α-In₂Se₃-type AlGaSSe₂ monolayer, atomic planes Se/Al/S/Ga/Se from bottom to top (polar form = fourfold metal below, reversed form = fourfold metal above, evaluated at the polar form's lattice) was studied in PBEsol with spin-orbit coupling (remark: not checked against measurements), where its VBM at Γ relative to the vacuum level above equals -4.564 eV and its conduction band edge at Γ with respect to the vacuum level above the slab equals -3.432 eV.

Within r2SCAN+rVV10, a two-layer stack of CdI₂-type ZnBr₂ atop SnS₂ in antiparallel AbC AcB order (site letters run upward, cations lowercase and anions uppercase, layers constrained to equal in-plane lattice constants) (remark: not checked against measurements) is found to have a vacuum-aligned VBM (top-side vacuum, at fractional distance 0.32 from Γ to M) of -7.075 eV, a layer 1 character of the valence-band maximum (bottom layer = 1) of 96 %, a layer 2 character of the valence-band maximum (bottom layer = 1) of 4 %, an energy of the conduction band bottom at M with the top-side vacuum level set to zero of -5.102 eV, a fraction of the CBM probability density in layer 1 from the bottom of 98 % and a fraction of the CBM probability density in layer 2 from the bottom of 2 %.